DFT results

* 5-layer stack of WSe2 in AbA BaB AcA CaC AcA stacking, stacking written from the bottom layer up, anion sites capitalized: LDA (remark: not checked against measurements) lattice const. (fixed to the 1L value) 3.252 Å, electrostatic potential of the top vacuum region relative to the bottom one -65.2 mV, 2D sheet polarization normal to the plane (positive toward the top) -0.577 pC/m
* amorphous InGaZnO4 of low density (5.53 g/cm³), In atom (with a share of the trapped electrons; neighbours O at 2.16, 2.22, 2.23 and 2.26 Å; nearest metal Zn at 2.95 Å; 2.74 Å from the defect) at interstitial H (charge -1; as a hydroxyl; nearest metals In at 2.6 Å, In at 2.7 Å, In at 2.9 Å, Ga at 3.1 Å and In at 3.3 Å): r2SCAN ΔSCF (remark: not checked against measurements; a learned potential made the glass; metals trap two of the electrons, and in HSE06 such forms are almost never as stable as charge +1; without the cell's charged background, about 0.2 eV higher per unit of positive charge) In 3d chemical shift in binding energy, referenced to the average of all In sites in the defect-free film -0.33 eV